First-principles data

## Sn2PtS3Se3 (Cm)
mTASK results
hole eff. mass (directional harmonic avg.): 0.693 m0

## Pb4HgSe3Te2 (R3m)
optB88-vdW results
remark: without LO-TO splitting
maximum zone-center phonon frequency (no LO-TO splitting): 133 cm-1

## Rb$_{4}$GaI$_{5}$ (I4)
MACE-MPA-0 (machine-learned potential) results
remark: without LO-TO splitting
maximum zone-center phonon frequency (no LO-TO splitting): 108 cm-1

## K$_{2}$SCl$_{6}$ (Fm$\bar{3}$m)
DFT-PBEsol results
average volume per atom: 25 Å3/atom